First-principles data

A Ga atom (neighbours O at 1.82, 1.86, 1.89 and 1.93 Å; nearest metal Zn at 3.27 Å; 2.43 Å from the defect) at interstitial H (charge +1; as a hydroxyl; nearest metals Ga at 2.4 Å, In at 2.6 Å, In at 2.8 Å, Zn at 2.9 Å and Ga at 3.1 Å) in amorphous InGaZnO4 cooled from the melt at 270 K/ps was studied in HSE06 on r²SCAN geometries (remark: such values missed their lab check; a learned potential made the glass), where its NQCC C_Q for Ga-71 equals 17.0 MHz and its asymmetry ηQ of the quadrupole coupling tensor equals 0.16.